| Compound | Symmetry | Theory | Result |
|---|---|---|---|
| ordered PbHg0.5Zn0.5Se2 | #47 | MACE-MPA-0 (machine-learned potential) | lowest Γ-point phonon frequency excluding acoustic modes (imaginary reported as negative) -85.16 cm^-1 |
| Na4WO5 | #79 | hybrid DFT (HSE06) | unit-cell parameter a 7.123 angstrom; length of lattice vector c 5.033 angstrom; volumetric mass density 4.627 g/cc; mean NN distance 2.023 angstrom |